Compound & Case & Method & Remark & Result \\
\hline
GaN(0001) surface terminated by OH on three quarters of the top Ga and by H2O on the remaining quarter & reaction O-H* + Ru(tmm)(CO)3 → O-Ru(CO)3(tmm·H)* (Ru(tmm)(CO)3 = tricarbonyl(trimethylenemethane)ruthenium), 1.05 nm² surface unit cell & ωB97M-V//r2SCAN+rVV10 & not checked against measurements; includes a surface proton's move; other bonds change too; the polar slab has an unscreened field; the slab has a lower form & reaction energy (from the separated reactants to the adsorbed products, with the surface annealed) -0.12 eV \\
Ru(0001) (clean surface) & reaction Ru(tmm)(CO)3 → C7H5O3Ru* + H* (by C-H scission; Ru(tmm)(CO)3 = tricarbonyl(trimethylenemethane)ruthenium) at a full inhibitor layer of 1-hexene (bound by BuCHCH2 → C6H11* + ½ H2; 4.4 per nm²), 1.57 nm² surface unit cell & rev-vdW-DF2//r2SCAN+rVV10 & not checked against measurements; the inhibitors move aside, over an unknown barrier & reaction energy (from the separated reactants to the adsorbed products) 1.25 eV \\
a-HfO2 slab with 6.7 surface OH per nm² & reaction [C4H9S]* + Hf(NO3)4 → NO3* + [C4H9S]Hf(NO3)3 at a full inhibitor layer of butanethiol (bound by BuSH + OH* → C4H9S* + H2O; 3.3 per nm²), less one molecule per cell,, 1.19 nm² surface unit cell & ωB97M-V//r2SCAN+rVV10 & not checked against measurements; one patch of a glass that a learned potential made & reaction energy (from the separated reactants to the separated products) 0.95 eV \\
(0001)-oriented 4H-SiC whose topmost Si atoms each carry one chemisorbed H & reaction Si-H* + Hf(NEtMe)4 → Si-NEtMe* + HfH(NEtMe)3 (Hf(NEtMe)4 = tetrakis(ethylmethylamido)hafnium), 1.56 nm² surface unit cell & HSE06-D3(BJ)//r2SCAN+rVV10 & not checked against measurements; on the hexagonally stacked one of this polytype's two terraces & reaction energy (from the separated reactants to the separated products) 0.70 eV \\
amorphous SiO2 bearing 4.1 fluorine atoms per square nanometer & reaction F* + Hf(MeCp)2Me(OMe) → Me* + Hf(MeCp)2F(OMe) (Hf(MeCp)2Me(OMe) = methoxo(methyl)bis(methylcyclopentadienyl)hafnium), 1.45 nm² surface unit cell & r2SCAN+rVV10 & not checked against measurements; one patch of a glass that a learned potential made; the slab has a lower form & reaction energy (from the separated reactants to the adsorbed products) -1.44 eV; reaction energy (from the separated reactants to the separated products) -0.75 eV; desorption energy of the gaseous product 0.68 eV \\
amorphous Si3N4 with 4.3 NH2 and 4.3 NH per nm², carrying the product of N-H* + Ru(cymene)(chd) → N-Ru(cymene)(chd·H)* & reaction Ru(cymene)(chd·H)* + H2 → Ru(chd·H)(H2)* + cymene (with the co-reactant's H-H bond parted), 1.16 nm² surface unit cell & HSE06-D3(BJ)//r2SCAN+rVV10 & not checked against measurements; its edge-sharing tetrahedra may be unusually reactive; one patch of a glass that a learned potential made; the reference surface relaxed to a lower form; the slab has a lower form; the surface rearranged as it relaxed & reaction energy (from the separated reactants to the adsorbed products) -0.54 eV; reaction energy (from the separated reactants to the separated products) 0.34 eV; desorption energy of the gaseous product 0.89 eV \\
Co(0001) (clean surface) & reaction [C4H10O3P]* + HfCl4 → Cl* + [C4H10O3P]HfCl3* at a full inhibitor layer of butylphosphonic acid (bound by BuPO3H2 → PC4H10O3* + ½ H2; 5.4 per nm²), 1.47 nm² surface unit cell & r2SCAN+rVV10 & not checked against measurements & reaction energy (from the separated reactants to the adsorbed products) 0.21 eV \\
W(110) (clean surface) & reaction Mo(NMe2)4 → Mo(NMe2)3* + NMe2* (Mo(NMe2)4 = tetrakis(dimethylamido)molybdenum) at a full inhibitor layer of aniline (bound by aniline → C6H6N* + ½ H2; 2.7 per nm²), less one molecule per cell,, 1.48 nm² surface unit cell & rev-vdW-DF2//r2SCAN+rVV10 & not checked against measurements & reaction energy (from the separated reactants to the adsorbed products) -0.27 eV \\
Cu(110) (clean surface) & reaction HfCl4 → HfCl3* + Cl* at a full inhibitor layer of butanethiol (bound by BuSH → C4H9S* + ½ H2; 5.6 per nm²), less one molecule per cell,, 1.08 nm² surface unit cell & rev-vdW-DF2//r2SCAN+rVV10 & not checked against measurements; the inhibitors move aside, over an unknown barrier & reaction energy (from the separated reactants to the adsorbed products) -1.03 eV \\
wurtzite CoO(0001) with 5.7 bridging OH per nm² (a model of cobalt's native oxide) & reaction [C6H6N]* + Ru(EtCp)2 → EtCp* + [C6H6N]Ru(EtCp) (Ru(EtCp)2 = bis(ethylcyclopentadienyl)ruthenium) at a full inhibitor layer of aniline (bound by aniline + OH* → C6H6N* + H2O; 3.6 per nm²), less one molecule per cell,, 1.40 nm² cell & r2SCAN+rVV10 & not checked against measurements & reaction energy (from the separated reactants to the separated products) 2.76 eV \\
(110)-oriented silicon terminated with one hydrogen per topmost surface atom & reaction Si-H* + HfCl4 → Si-HfCl3* + HCl, 1.25 nm² surface unit cell & rev-vdW-DF2//r2SCAN+rVV10 & not checked against measurements & reaction energy (from the separated reactants to the adsorbed products) 1.35 eV; reaction energy (from the separated reactants to the separated products) 1.54 eV; desorption energy of the gaseous product 0.19 eV \\
amorphous MoO3 with 4.1 OH per nm² (a model of molybdenum's native oxide), carrying the product of Ru(dmbd)(CO)3 → Ru(dmbd)(CO)2* + CO & reaction Ru(dmbd)(CO)2* + H2 → Ru(dmbd)(CO)2(H2) (which leaves the surface), 1.46 nm² surface unit cell & optB88-vdW//r2SCAN+rVV10 & not checked against measurements; one patch of a glass that a learned potential made; the precursor's own reaction is doubtful & reaction energy (from the separated reactants to the separated products) 1.61 eV \\
Mo(110) (clean surface) & reaction Hf(MeCp)2Me2 → HfC12H13* + H* + CH3* + CH3* (in which further bonds part too; Hf(MeCp)2Me2 = dimethylbis(methylcyclopentadienyl)hafnium), 1.12 nm² surface unit cell & optB88-vdW//r2SCAN+rVV10 & not checked against measurements; other bonds change too & reaction energy (from the separated reactants to the adsorbed products) -3.34 eV \\
TiN (100), bare & reaction [C8H17O3P]H* + MoCl5 → [C8H17O3P]MoCl4* + HCl at a full inhibitor layer of octylphosphonic acid (bound by OctPO3H2 → PC8H18O3* + ½ H2; 5.0 per nm²), 1.78 nm² surface unit cell & rev-vdW-DF2//r2SCAN+rVV10 & not checked against measurements & reaction energy (from the separated reactants to the adsorbed products) -0.40 eV; reaction energy (from the separated reactants to the separated products) 0.23 eV \\
a-Al2O3 slab with 7.2 surface OH per nm² & reaction GeCl4 → GeCl3* + Cl* (with one of the surface's OH pulled off it and onto the Ge, so that the unit has no bond to the surface), 1.11 nm² surface unit cell & ωB97M-V//r2SCAN+rVV10 & not checked against measurements; a product has no bond to the surface, and might desorb; one patch of a glass that a learned potential made; the slab has a lower form & reaction energy (from the separated reactants to the adsorbed products) -1.09 eV \\
non-crystalline RuO2 skin on Ru(0001) carrying 3.8 OH groups per nm² (native oxide of ruthenium, modelled) & reaction [C5H5N]* + Ru(tmm)(CO)3 → [C5H5N]Ru(tmm)(CO)2* + CO (Ru(tmm)(CO)3 = tricarbonyl(trimethylenemethane)ruthenium) at a full inhibitor layer of pyridine (bound by pyridine → pyridine*; 1.9 per nm²), less one molecule per cell,, 1.57 nm² surface unit cell & optB88-vdW//r2SCAN+rVV10 & not checked against measurements; a product has no bond to the surface, and might desorb; its electronic state is in doubt; one patch of a glass that a learned potential made; other bonds change too & reaction energy (from the separated reactants to the adsorbed products) 0.03 eV; reaction energy (from the separated reactants to the separated products) 1.03 eV \\